First-principles data

Q: What does DFT-r2SCAN give for hafnium replacing aluminum in α-Al$_2$O$_3$ (in the q = -1 charge state)?
A: The distance of the hafnium atom from its nominal lattice position is 0.25 Å.

Q: What does DFT-PBEsol give for (Y, V) co-doped monoclinic Hf$_{0.5}$Zr$_{0.5}$O$_2$ (P21/c) with 9.38% Y and 9.38% V on the cation sites (no applied stress, one SQS realization with cell contents Hf$_{13}$Zr$_{13}$Y$_3$V$_3$O$_{64}$) (remark: not checked against measurements; the polar phase is strongly distorted)?
A: The energy relative to the polar orthorhombic Pca2_1 phase is -25.7 meV per formula unit.

Task: estimate the DFT-r2SCAN result for O-substituted BAs (F-43m, As-site dopant fraction 6.25%, dopant concentration 2.3×10²¹ cm⁻³) (neutral dopants in a periodic supercell, undoped r2SCAN lattice parameters, C$_{2v}$ site symmetry, without SOC) (remark: not checked against measurements; the valence band edge is ill-defined).
Answer: shift on doping of the fourth-lowest level into which the valence band edge splits (majority spin) 0.988 eV and spectral weight of the fourth-lowest level into which the valence band edge splits (majority spin) 16 %

Task: estimate the ωB97X-D3(BJ) result for the gas-phase ligand exchange Ir(acac)(cod) + SiH(CH3)3 → IrH(cod) + Si(CH3)3(OC(CH3)(CHC(CH3)(O))) (acac: acetylacetonate, cod: 1,5-cyclooctadiene).
Answer: Ir-H distance (new bond, first product) 1.64 Å, Ir-H Mayer BO (bond formed, product 1) 0.91, q$_{Hirshfeld}$(Ir) in product 1 0.16 e, new Si–O bond length in the second product 1.68 Å, Si–O Mayer bond order in the second product (new bond) 1.01 and q(Si) (Hirshfeld, second product) 0.45 e

Task: estimate the harmonic transition-state theory on r²SCAN+rVV10//rev-vdW-DF2 result for the reaction Si3H8* → SiH3SiH2* + SiH3* on Ni-terminated δ-Ni2Si(100) (axes b < a < c) precovered with 5.7 CO per nm² (surface cell area 1.05 nm²) (remark: the same calculation in rev-vdW-DF2 missed its lab check on clean surfaces' barriers; the barrier may be too high, as the path starts above the reactants' lowest state).
Answer: log10(s$_r$) at 300 °C, with s$_r$ the reactive sticking coefficient without blocking by the layer -0.5

Q: What does r²SCAN+rVV10//rev-vdW-DF2 give for the reaction SiH3Cl* → SiH3* + Cl* on Si-terminated tetragonal MoSi2(112) precovered with 3.6 (Cp) per nm² (1.65 nm² cell) (remark: the same calculation in rev-vdW-DF2 missed its lab check on clean surfaces' barriers; the barrier may be too high, as the path starts above the reactants' lowest state; the layer rearranges into a higher form than its reference, and a lower one may exist; the search may have missed a lower arrangement of the layer)?
A: The E$_{TS}$ − E$_{IS}$, with the adsorbed reactant as initial state is 1.31 eV and the transition-state energy referenced to the vapor-phase reactant is 0.99 eV.

Task: estimate the transition-state theory on rev-vdW-DF2//r²SCAN+rVV10 result for the reaction CH2* → CH* + H* (decomposition of an adsorbed fragment; the group's H moves to a surface Si atom that is two bonds from its site) bridging the two atoms of one dimer (Si and Si) on otherwise uncovered silicon (001) surface with 2×1 periodicity (2.36 nm² surface cell) (remark: r2SCAN+rVV10 missed its lab check on barriers).
Answer: log10 k (k in s⁻¹) at 400 °C -1.1, log10 k (k in s⁻¹) at 600 °C 2.2, log10 k (k in s⁻¹) at 800 °C 4.3 and log10 k (k in s⁻¹) at 1000 °C 5.7

Q: What does G0W0@ωB97X-D3(BJ)//ωB97X-D3(BJ) give for gaseous Mo(PhEt) (name: (ethylbenzene)molybdenum) (remark: not checked against measurements)?
A: The binding energy of occupied level 19 counted down from the HOMO, degenerate levels counted once is 20.3 eV, the binding energy of occupied level 20 counted down from the HOMO, degenerate levels counted once is 22.8 eV, the binding energy of occupied level 21 counted down from the HOMO, degenerate levels counted once is 24.3 eV and the binding energy of occupied level 22 counted down from the HOMO, degenerate levels counted once is 25.7 eV.

Q: What does HSE06 on r²SCAN geometries give for the metal atom (of those within 4 Å) whose 1s level changes most at an O vacancy (charge +2) in amorphous In-Ga-Zn oxide (In:Ga:Zn = 1:2:1) (remark: such values missed their lab check; a learned potential made the glass; some sites include a lasting rearrangement of the glass)?
A: The site-averaged magnitude of the ⁶⁷Zn NMR quadrupolar coupling C_Q (12 such Zn sites) is 43.9 MHz, the lower end of the range of ⁶⁷Zn C_Q magnitudes across 12 sites occupied by zinc is 22.3 MHz, the 12-site maximum of the magnitude of C_Q = eQV_zz/h for Zn-67 where the atom in question is Zn is 60.9 MHz, the SD (1σ) of abs(C_Q) for ⁶⁷Zn over 12 Zn sites is 12.5 MHz, the ⁶⁷Zn NQCC magnitude abs(C_Q), averaged over the 6 sites where it is bonded to 3 O is 53.4 MHz and the ⁶⁷Zn NQCC magnitude abs(C_Q), averaged over the 6 sites where it is bonded to 4 O is 34.4 MHz.

Task: estimate the DFT-r2SCAN result for Sb-doped Zn$_2$SnO$_4$ (P$_{4122}$), 6.25% Sb_Zn, 1.5×10²¹ cm⁻³ (periodic neutral doping, 4 O neighbour shell, cell fixed at the r2SCAN lattice of the undoped host, site symmetry 2) (remark: not checked against measurements).
Answer: difference in Fermi level depth in the conduction band (with SOC minus without, undoped host, rigid bands, equal electron count) 0.000 eV

Q: What does PBE0-D3(BJ)//ωB97X-D3(BJ) give for the gas-phase abstraction Co(Me-amd)2 + OH → Co(CH3NC(CH2)NCH3)(Me-amd) + H2O (Me-amd: N,N'-dimethylacetamidinate) (remark: the same calculation in ωB97M-V missed its lab check on activation energies)?
A: The activation enthalpy at 298 K (from separated reactants, quintet path) is -54.9 kJ/mol.

Task: estimate the transition-state theory on rev-vdW-DF2//r²SCAN+rVV10 result for the reaction Si2H6(g) + H* → Si2H5* + H2(g) (exchange with a surface group; the molecule's Si atom gives one of its own H atoms to the leaving group, and takes the surface's) at a surface Ge atom on Ge(001)-(2×1):H (2.56 nm² surface cell) (remark: not checked against measurements).
Answer: log10 r (r in s⁻¹ per free site), from the gas phase at 1 Torr and 300 °C -12.0, log10 r (r in s⁻¹ per free site), from the gas phase at 1 Torr and 400 °C -9.6, log10 r (r in s⁻¹ per free site), from the gas phase at 1 Torr and 500 °C -7.9, log10 k (s⁻¹) for barrier crossing from the adsorbed state, 300 °C -3.9, log10 k (s⁻¹) for barrier crossing from the adsorbed state, 400 °C -1.3 and log10 k (s⁻¹) for barrier crossing from the adsorbed state, 500 °C 0.7

Q: What does DD-PBE0 on HSE06 geometries give for Rh on Zr's site in monoclinic ZrO2 (P21/c) (charge -2, spin 1/2, about C1 symmetry, nucleus: O with 2 Zr at 2.00 to 2.11 Å and 1 Rh at 2.15 Å, 2.15 Å from the atom with the most spin) (remark: this charge is never the stable one)?
A: The isotropic hyperfine parameter a for ¹⁷O is -25.1 MHz, the axial component of the ¹⁷O hyperfine tensor, (A∥ − A$_{iso}$)/2 is -2.67 MHz, the nuclear quadrupole coupling constant of ¹⁷O is -2.98 MHz and the spin density integrated over the atom's Voronoi cell is 0.018 electrons.

Q: What does TASK on r²SCAN geometries give for Sc-doped InP (F-43m, 6.1×10²⁰ cm⁻³, 3.12% of In sites substituted) (regular array of uncharged dopant atoms, r2SCAN+rVV10-optimized cell of the undoped host, spin-orbit effects omitted) (remark: not checked against measurements)?
A: The impurity scattering potential for electrons (rms matrix element times cell volume) at q = 0.93 Å⁻¹ and 0.90 eV from the conduction band edge is 89 eV Å³.

Q: What does RPBE//rev-vdW-DF2 give for the reaction Cu(hfac)(cod)* → Cu(CF3C(O)CC(CF3)O)(cod)* + H* on Al/Cu-terminated η2-CuAl(001) (axes b < c < a) (cod: 1,5-cyclooctadiene, hfac: hexafluoroacetylacetonate) (remark: it probably has a faster way to split)?
A: The transition-state energy referenced to the vapor-phase reactant is 1.67 eV.

Task: estimate the HISS result for C on Si's site near the interface of nitrided SiO2 on the polar faces of 4H-SiC (0.9 Å into the amorphous SiO2 from interface 2, the C face, (000-1), of 4H-SiC against nitrided SiO2, at a site bonded to 1 C + 3 O) (remark: one site in one model; includes a wider rearrangement of the stack; not converged with the cell's size; the same calculation in HSE06 missed its lab check).
Answer: trap energy E$_T$ − E$_V$ for the +2/0 transition, with E$_V$ of 4H-SiC 0.12 eV